Computed values

We ran r²SCAN on NiPt2Zn [I4/mmm, #139] and found that its density is 15.63 g/cm³, its energy above competing phases is 6 meV/atom, its cohesive energy is 4.75 eV/atom and its states at Fermi level is 0.62 per eV per atom.